Calculated properties

| Compound | Space group | Theory | Energy of formation [eV/atom] |
|---|---|---|---|
| monoclinic Ba3CS | C2/m | r2SCAN meta-GGA | -0.9 |
| monoclinic B2SeS2 | C2 | r²SCAN+rVV10 | -0.4 |
| tetragonal Pt4Ge | P4/nbm | r2SCAN meta-GGA | -0.1 |
| tetragonal VLiO2 | I4_1/amd | r²SCAN+U | -2.5 |
| rhombohedral RhCo3Si2 | R-3m | r2SCAN meta-GGA | -0.4 |
| Y2Mn2O5 | Cm | r²SCAN+U | -2.9 |
| monoclinic TaSe | P2_1/m | r²SCAN+rVV10 | -0.7 |
| tetragonal OsLaSi | P4/nmm | r²SCAN+rVV10 | -0.7 |